First-principles data

When AgAuGe2Sr (No. 119) is calculated with PET-OMat-S (machine-learned potential), the C44 is 31.74 GPa, the Poisson's ratio (Voigt–Reuss–Hill average) is 0.309, the polycrystalline longitudinal sound velocity is 3.479 km s⁻¹, the S-wave velocity of the polycrystalline material is 1.829 km s⁻¹ and the θ_D from elastic constants is 217.0 K.

When Sc3SiN (P4/mbm) is calculated with MACE-MPA-0 (machine-learned potential), the C44 is 71.63 GPa, the Poisson's ratio (Voigt–Reuss–Hill average) is 0.252, the polycrystalline longitudinal sound velocity is 7.573 km s⁻¹, the S-wave velocity of the polycrystalline material is 4.364 km s⁻¹ and the θ_D from elastic constants is 570.9 K.

When AuPd (No. 187) is calculated with PET-OMAD-S (machine-learned potential), the C44 is 42.93 GPa, the Poisson's ratio (Voigt–Reuss–Hill average) is 0.391, the polycrystalline longitudinal sound velocity is 3.931 km s⁻¹, the S-wave velocity of the polycrystalline material is 1.663 km s⁻¹ and the θ_D from elastic constants is 223.3 K.

We ran WC on AsMgPd2 (No. 225) and found that its C44 is 49.00 GPa, its Poisson's ratio (Voigt–Reuss–Hill average) is 0.388, its polycrystalline longitudinal sound velocity is 4.390 km s⁻¹, its S-wave velocity of the polycrystalline material is 1.877 km s⁻¹ and its θ_D from elastic constants is 252.4 K.

We ran SOGGA on GaLiPdTi (No. 216) and found that its C44 is 116.6 GPa, its Poisson's ratio (Voigt–Reuss–Hill average) is 0.271, its polycrystalline longitudinal sound velocity is 5.741 km s⁻¹, its S-wave velocity of the polycrystalline material is 3.219 km s⁻¹ and its θ_D from elastic constants is 444.9 K.

When GaRh3 (No. 221) is calculated with PBEsol, the C44 is 116.3 GPa, the free-carrier plasma energy averaged over all directions is 5.028 eV, the direction-averaged ρλ is 7.331 10⁻¹⁶ Ω m² and the Poisson's ratio (Voigt–Reuss–Hill average) is 0.386.

We ran PET-OMat-S (machine-learned potential) on TiAu4Al3 (P4/mmm) and found that its C44 is 35.01 GPa, its Poisson's ratio (Voigt–Reuss–Hill average) is 0.411, its polycrystalline longitudinal sound velocity is 3.665 km s⁻¹, its S-wave velocity of the polycrystalline material is 1.427 km s⁻¹ and its θ_D from elastic constants is 188.6 K.

When Lu6O2Pb3 (No. 139) is calculated with MACE-MPA-0 (machine-learned potential), the C44 is 21.44 GPa, the Poisson's ratio (Voigt–Reuss–Hill average) is 0.279, the polycrystalline longitudinal sound velocity is 3.006 km s⁻¹, the S-wave velocity of the polycrystalline material is 1.663 km s⁻¹ and the θ_D from elastic constants is 192.1 K.

When C5HfNb2Si2 (No. 156) is calculated with SevenNet-0 (machine-learned potential), the C44 is 30.73 GPa and the Poisson's ratio (Voigt–Reuss–Hill average) is 0.381.

When SrZnCuGe2 (I-4m2) is calculated with PET-OMAD-S (machine-learned potential), the C44 is 30.24 GPa, the Poisson's ratio (Voigt–Reuss–Hill average) is 0.283, the polycrystalline longitudinal sound velocity is 4.231 km s⁻¹, the S-wave velocity of the polycrystalline material is 2.326 km s⁻¹ and the θ_D from elastic constants is 290.8 K.

When MoRu9Ti2 (No. 164) is calculated with PET-MAD-S 1.6 (machine-learned potential), the C44 is 58.13 GPa, the Poisson's ratio (Voigt–Reuss–Hill average) is 0.363, the polycrystalline longitudinal sound velocity is 5.518 km s⁻¹, the S-wave velocity of the polycrystalline material is 2.561 km s⁻¹ and the θ_D from elastic constants is 356.0 K.

We ran HSE06 on CdMn3N (No. 221) (remark: not the ground state) and found that its C44 is 73.22 GPa, its highest spin magnetic moment among all atomic sites is 3.919 Bohr magnetons, its Poisson's ratio (Voigt–Reuss–Hill average) is 0.238, its polycrystalline longitudinal sound velocity is 5.212 km s⁻¹, its S-wave velocity of the polycrystalline material is 3.055 km s⁻¹ and its θ_D from elastic constants is 411.5 K.